DFT results

amorphous oxide of In and Zn in the atomic ratio 1:2, Zn atom (bonded to 4 O at 1.93 to 2.06 Å), quenched, defect-free, sample ID 3 / r2SCAN with semicore states (remark: such values missed their lab check; a learned potential made the glass) / nuclear quadrupole coupling constant C_Q of ⁶⁷Zn: -14.7 MHz